Calculated properties

Crystal	Case	Functional	Remark	Energy change on adsorption of the intact molecule (negative if bound) [eV]
amorphous SiO2 with 4.1 OH per nm²	(2,4-dimethylpentadienyl)(ethylcyclopentadienyl)ruthenium adsorbed on a full inhibitor layer of acetic acid (bound by AcOH + OH* → C2H3O2* + H2O; 3.4 per nm²), less one molecule per cell,, 1.45 nm² cell	r²SCAN+rVV10	not checked against measurements; one patch of a glass that a learned potential made; the slab has a lower form	-0.77